Simulation summary

Calculations on a neutral La vacancy defect (VLa) in BaCaLa [P4/nmm] (24-atom supercell, elemental reference states) with MS1 (remark: doubtful: it includes the strain energy of another functional's geometry) yield a formation energy E_f of 1.2 eV. Calculations on a neutral Mn-on-Au antisite (site 3 of 5) in MnAu12Ag3 [P4/mmm] (32-atom cell, from the pure elements) with OFR2 (remark: doubtful: it includes the strain energy of another functional's geometry) yield a formation energy E_f of 0.0 eV. Calculations on a neutral Se vacancy defect (VSe) (site 1 of 5) in Hf3Ti2Se10 [P-3m1] (45-atom supercell, elemental reference states) with optB88-vdW (remark: doubtful: it includes the strain energy of another functional's geometry) yield a formation energy E_f of 3.7 eV. Calculations on a neutral Mg-on-In antisite in Mg5Pd4In4 [P-1] (26-atom cell, from the pure elements) with MS-B86bl (remark: doubtful: it includes the strain energy of another functional's geometry) yield a formation energy E_f of -0.3 eV. With GGA-PBEsol, we obtain for a neutral N vacancy defect (VN) (site 4 of 4) in Hf2Zr5C3N4 [Cm] (42-atom supercell, elemental reference states) a formation energy E_f of 3.1 eV. With GGA-PBEsol, we obtain for a neutral P vacancy in Ca3AsP2 [P-62m] (36-atom cell, from the pure elements) (remark: doubtful) a formation energy E_f of 2.0 eV. With r2SCAN+rVV10, we obtain for a neutral Sb vacancy defect (VSb) (next to 1 Co and 3 Fe) in Ti2FeCoSb2 [R3m] (24-atom supercell, elemental reference states) (remark: doubtful) a formation energy E_f of 5.0 eV. Calculations on a neutral Ir vacancy defect (VIr) in NbIrCo4 [F-43m] (24-atom supercell, elemental reference states) with MACE-MPA-0 (machine-learned potential) yield a formation energy E_f of 2.8 eV. With r²SCAN, we obtain for a neutral Zr interstitial in Zr2N2O [I4/mmm] (25-atom cell, from the pure elements) a formation energy E_f of 1.9 eV. With PET-MAD-S 1.6 (machine-learned potential), we obtain for a neutral Al vacancy defect (VAl) (next to 3 Cu and 3 Pt) in Pt2NiCuAl6 [P3m1] (30-atom supercell, elemental reference states) a formation energy E_f of 1.8 eV. With mBEEF, we obtain for a neutral W-on-Co antisite in W2Ru3Co3 [P-6m2] (24-atom cell, from the pure elements) (remark: doubtful: it includes the strain energy of another functional's geometry) a formation energy E_f of 0.6 eV. With PET-OMat-S (machine-learned potential), we obtain for a neutral S-on-P antisite defect (SP) in a sheet of AlPSiS (48-atom supercell, elemental reference states) a formation energy E_f of -0.2 eV. With rVV10, we obtain for a neutral Zr self-interstitial (Zr_i) in Zr2Sn3Se10 [C2/m] (30-atom supercell, elemental reference states) (remark: doubtful: it relaxed to a cell whose proportions differ from the given one's by over 8%) a formation energy E_f of -2.9 eV. Calculations on a neutral O interstitial (O_i) in Ga6N2PAs3 [P1] (24-atom supercell, elemental reference states) with LDA (remark: doubtful: it includes the strain energy of another functional's geometry) yield a formation energy E_f of -2.0 eV. With r²SCAN, we obtain for a neutral C interstitial in Hf2Pt9Pd [P4/mmm] (24-atom cell, from the pure elements) (remark: doubtful) a formation energy E_f of 1.1 eV. With GGA-PBEsol, we obtain for a neutral Ni-on-Ti antisite defect (NiTi) in TiNi4Au [F-43m] (24-atom supercell, elemental reference states) a formation energy E_f of 3.4 eV.